Computed values

- H$_{2}$NiSeO$_{5}$ (C2/c), point defect V$_\text{O}^{0}$ (next to 2 H), 36-atom supercell: r²SCAN total magnetic moment per cell 8 Bohr magnetons, maximum spin magnetic moment on a single atom 1.701 Bohr magnetons, median optical transition energy 9.659 eV
- Lu$_{2}$O$_{3}$ (lutetium oxide) (R$\bar{3}$c), point defect N$_\text{O}$, sublattice concentration 1/18: SevenNet-l3i5+D3(BJ) (machine-learned potential) substitutional energy 5.5 eV
- ordered CdS$_{0.2}$Te$_{0.8}$(010) surface (Cm), 4.5-Å-thick slab: LDA electron affinity 3.6 eV
- AlGaZn$_{3}$N$_{4}$ (Cc): vdW-DF3-opt2 (remark: doubtful: it includes the strain energy of another functional's geometry) ΔE$_{f}$ -0.4 eV atom⁻¹
- AgIr$_{3}$Sc$_{4}$ (R$\bar{3}$m): r²SCAN DOS near E$_{F}$ (about ±0.2 eV) 0.487 states/eV per atom
- V5Mo (P-3m1): HSE DOS near E$_{F}$ (about ±0.4 eV) 0.961 states/eV per atom
- ReU$_{3}$O$_{12}$ (Im$\bar{3}$m): GAM (remark: doubtful: the cell and its end members may not have kept one structure) alloy formation enthalpy from the Pm$\bar{3}$m parent compounds UO$_{3}$ and ReO$_{3}$ 39.65 meV/atom
- TaVO5 (Pnma), Ge substituting for O (site 3 of 4), 1 in 20: HSE (remark: doubtful: differences from other cells or methods may come from unequal k-meshes, smearings or other settings) maximum spin magnetic moment on a single atom 1.544 Bohr magnetons